Task: estimate the r2SCAN meta-GGA result for Ni$_{3}$Te$_{2}$Se$_{4}$ (C2/m).
Answer: cell volume per atom 19.6 Å³ per atom